methylated amorphous SiO2 (a model of SiOCH), with 2.8 Si-CH3 and 1.4 OH per nm², reaction O-H* + Ru(tmm)(CO)3 → O-Ru(CO)3(tmm·H)* (Ru(tmm)(CO)3 = tricarbonyl(trimethylenemethane)ruthenium) at a full inhibitor layer of butyl(dimethylamino)dimethylsilane (bound by SiMe2(nBu)(NMe2) + H* → SiC6H15* + C2H7N; 0.7 per nm²), 1.45 nm² cell / r²SCAN+rVV10 (remark: an unconfirmed saddle; one patch of a glass that a learned potential made; the slab may have a lower form) / reacting H···C separation at the transition state: 1.93 Å / reacting Ru···O separation at the transition state: 2.75 Å / reacting O···H separation at the transition state: 0.98 Å / reacting Ru···C separation at the transition state: 3.12 Å
NH2/NH-terminated amorphous Si3N4 (4.3 NH2/nm², 4.3 NH/nm²), reaction N-H* + Ru(PhEt)(Et-chd) → N-Ru(Et-chd)(PhEt·H)* (Ru(PhEt)(Et-chd) = (1-ethyl-1,4-cyclohexadiene)(ethylbenzene)ruthenium) at a full inhibitor layer of acetylacetone (enol) (bound by Hacac + NH2* → C5H7O2* + NH3; 3.4 per nm²), less one molecule per cell,, 1.16 nm² surface unit cell / r²SCAN+rVV10 (remark: one patch of a glass that a learned potential made; the slab has a lower form) / reacting H···C separation at the transition state: 1.18 Å / reacting Ru···N separation at the transition state: 3.53 Å / reacting N···H separation at the transition state: 1.70 Å / reacting Ru···C separation at the transition state: 2.49 Å